With MS2, we obtain for MgTiO3 [P4mm] (remark: doubtful) a hole effective mass (harmonic mean over directions) of 1.799 mₑ.

Calculations on SnZrTi2O8 [P422] with PBEsol+DMFT yield a largest paramagnetic-state d-shell local moment at long times of 0.000 μ_B and a maximum instantaneous local moment of a d shell of 1.171 μ_B.

With r2SCAN, we obtain for NaTlIn2Cl4 [P2/m] a formation energy of -1.23 eV atom⁻¹.

Calculations on CsRbAgAs [P21/m] (on the lattice of CsRbAgSb) with revM11 yield a calculated band gap Eg of 4.79 eV.

Calculations on MgPd6Al [P4/mmm] with vdW-DF2 yield a formation energy of -0.52 eV atom⁻¹.

Calculations on In2ZrBr2I4 [C2/m] with HSE06 yield a lattice parameter a of 13.64 Å, a lattice parameter b of 8.164 Å, a unit cell dimension c of 8.157 Å, a D_calc of 4.501 g/cm³, an average nearest-neighbor distance ⟨dNN⟩ of 2.906 Å and a ∠(a, c) of the conventional cell of 126.6 deg.

Calculations on Sr2PdAuIn4 [Amm2] with vdW-DF3-opt1 yield an average DOS within approximately ±0.2 eV of the Fermi level of 0.431 states/eV per atom.

Calculations on Mg2CuInS4 [I-42m] with r2SCAN yield a K0 of 66 GPa.

With HSE06, we obtain for Pd2Pb [P63/mmc] an average DOS within approximately ±0.2 eV of the Fermi level of 0.361 states/eV per atom.

With PBEsol0, we obtain for Cu3AgGa2Al2Te8 [C2] (+1.6% biaxial strain in the (001) plane, other dimensions held) a calculated Eg^dir of 1.465 eV.

With PBEsol+DMFT, we obtain for Cr3Ir [Pm-3n] a largest paramagnetic-state d-shell local moment at long times of 0.453 μ_B, a maximum instantaneous local moment of a d shell of 2.054 μ_B and a quasiparticle mass enhancement factor m*/mb of 1.422.

Calculations on La2Pd4CuGa3 [P-4m2] with PBEsol yield a formation energy of -0.73 eV atom⁻¹.

With PBEsol, we obtain for SrNi2P2 [I4/mmm] (+1.2% biaxial strain in the (110) plane) an average DOS within approximately ±0.2 eV of the Fermi level of 0.624 states/eV per atom, an energy relative to the unstrained structure of 1.258 meV per atom and an average in-plane stress (σxx + σyy)/2 (tensile > 0) of 1.086 GPa.

Calculations on C5FeO5 [C2/c] with N12-SX yield a calculated Eg^dir of 4.884 eV.

With r²SCAN+D3(BJ), we obtain for Sn3S3Se2Te [P3m1] an average DOS within approximately ±0.2 eV of the Fermi level of 0.134 states/eV per atom.

With MS-PBEl, we obtain for Cr2Co3 [I4/mmm] (at 20 GPa) (remark: doubtful) a spin polarisation of the electronic states near the Fermi level of -17.36 %.

Calculations on MgPb4Se5 [R-3m] with MACE-MPA-0 (machine-learned potential) yield an elastic stiffness c44 of 32.26 GPa, a Poisson's ratio (Voigt–Reuss–Hill average) of 0.300, an aggregate compressional wave velocity VP of 3.212 km s⁻¹, a transverse sound velocity vt of the polycrystalline aggregate of 1.716 km s⁻¹ and a Debye temperature from elastic wave velocities of 187.3 K.

With r2SCAN, we obtain for Ga2PtNiN [P4/mmm] (at 10 GPa) a lattice parameter a of 4.032 Å, a unit cell dimension c of 3.687 Å, a D_calc of 11.28 g/cm³, an average nearest-neighbor distance ⟨dNN⟩ of 2.090 Å and an average of the 2 shortest interatomic distances from the Ga site of 2.016 Å.

Calculations on Ca2NCl [R-3m] (+1.5% shear strain between [1-100] and [11-20]) with LDA (remark: doubtful) yield a hole effective mass (harmonic mean over directions) of 1.992 mₑ.

With MACE-MPA-0 (machine-learned potential), we obtain for Pt3Co4Ni [Pm] a modulus of rigidity (Hill average) of 96.46 GPa, an E_VRH of 253.4 GPa, a Poisson's ratio (Voigt–Reuss–Hill average) of 0.314, an aggregate compressional wave velocity VP of 5.029 km s⁻¹, a transverse sound velocity vt of the polycrystalline aggregate of 2.621 km s⁻¹ and a Debye temperature from elastic wave velocities of 371.3 K.

With HSE06, we obtain for Ti2FeIr2PdTl2 [P-4m2] an elastic stiffness c33 of 276.1 GPa, an elastic stiffness c44 of 92.36 GPa, a Poisson's ratio (Voigt–Reuss–Hill average) of 0.323, an aggregate compressional wave velocity VP of 4.607 km s⁻¹, a transverse sound velocity vt of the polycrystalline aggregate of 2.354 km s⁻¹ and a Debye temperature from elastic wave velocities of 313.8 K.

With MACE-MPA-0 (machine-learned potential), we obtain for Rh5Pd [P-3m1] a formation energy of 0.02 eV atom⁻¹.

Calculations on Nb2TaW6 [C2/m] with r2SCAN yield a D_calc of 16.46 g/cm³, an average nearest-neighbor distance ⟨dNN⟩ of 2.756 Å, a lattice parameter a of 13.19 Å, a lattice parameter b of 4.534 Å, a unit cell dimension c of 5.322 Å and a ∠(a, c) of the conventional cell of 111.3 deg.

With vdW-DF, we obtain for BaGeAs2O8 [C2/m] a calculated Eg^dir of 3.080 eV.